{"compound": "GeSi₄C₇", "space_group": "Amm2", "method": "rev-vdW-DF2", "theoretical VBM–CBM gap [eV]": 0.0}
{"compound": "Ba3FeSn2O9", "space_group": "P-3m1", "system": "at 10 GPa", "method": "HSE06 hybrid DFT", "largest single-site spin moment (m_max) [Bohr magnetons]": 3.737}
{"compound": "fluorine (F)", "space_group": "Cmce", "method": "HSE06+D3", "electron effective mass m* [mₑ]": 3.06}
{"compound": "platinum copper germanide (Pt₃CuGe₆)", "space_group": "R3̄m", "system": "uniaxial [0001] strain of +3%, laterally clamped", "method": "TPSS", "DOS within ~0.2 eV of EF [states/eV per atom]": 0.362}
{"compound": "Mn₅Fe₃ intermetallic", "space_group": "Cmmm", "method": "DFT (PBEsol)", "ΔEf [eV/atom]": 0.0}
{"compound": "tetragonal zirconia", "system": "shear strain of +2.25% between the [100] and [001] directions", "method": "rSCAN", "remark": "doubtful", "directional harmonic mean hole mass ⟨1/mh*⟩⁻¹ [mₑ]": 1.549}
{"compound": "K₂GeBr₄", "space_group": "I4/mmm", "method": "r2SCAN meta-GGA", "elastic-constant Debye temperature TD [K]": 164.8}
{"compound": "molybdenum manganese germanide (MoMnGe)", "space_group": "P6̄2m", "method": "PET-OMat-S (machine-learned potential)", "remark": "doubtful: it relaxed to a cell whose proportions differ from the given one's by over 8%", "ΔEf [eV/atom]": -0.1}
{"compound": "Ag₂MnSO₆", "space_group": "R3", "method": "PBE0-1/3", "theoretical VBM–CBM gap [eV]": 4.3}
{"compound": "LiTaF6", "space_group": "P42/mcm", "method": "r2SCAN meta-GGA", "ΔEf [eV/atom]": -3.4}
{"compound": "cobalt ruthenium phosphide (CoRuP₂)", "space_group": "P2₁/m", "method": "DFT (PBEsol)", "DOS within ~0.2 eV of EF [states/eV per atom]": 0.399}
{"compound": "Ca₃Zn₂Ga intermetallic", "space_group": "P3̄m1", "system": "+1% (101̄0) biaxial strain", "method": "r2SCAN meta-GGA", "theoretical VBM–CBM gap [eV]": 0.0}